Computed values

Compound	Space group	Method	Absorption cross section per unit volume of a small sphere in water from 400 to 700 nm [μm²/μm³]	Absorption cross section per unit volume of a small sphere in water from 700 to 1350 nm [μm²/μm³]
Li15 Pd4	I4̄3d	DFT (r2SCAN)	39	3.6
Ti6CoSe2	P-62m	DFT (r2SCAN)	13	3.8
Ag1 Ru1 Y3	C2/m	DFT (r2SCAN)	16	5.8
Ga1 In1 La1 Y1	F4̄3m	DFT (r2SCAN)	15	3.3
Ba2 Mg1 Pd4 Sb3	P4̄m2	DFT (r2SCAN)	25	8.3
Cs1 Rb2 Te2	Cmcm	r2SCAN+rVV10	2.5	8.9
As2 Co1 Zr6	P6̄2m	DFT (r2SCAN)	15	4.2
Cu1 Ni1 Pt1 Zn1	F4̄3m	DFT (r2SCAN)	18	4.8
Cu1 Ge2 La1 Mn1	I4̄m2	DFT (r2SCAN)	14	5.6
Al1 Cu8 Si2	Immm	DFT (r2SCAN)	21	3.4
Co5 Pd1 S8	F4̄3m	DFT (r2SCAN)	16	7.0
Hf6In2N	Fm-3m	DFT (r2SCAN)	15	5.1
Cu1 Pt1 Sc1 Y1	Amm2	DFT (r2SCAN)	24	5.2
Nb5 Sn1 Ta2	I4/mmm	DFT (r2SCAN)	14	3.4
Ga2 In5 Sn4	P2/m	DFT (r2SCAN)	3.6	0.96
Ge4 Sr3 Zn2	C2/m	DFT (r2SCAN)	12	5.3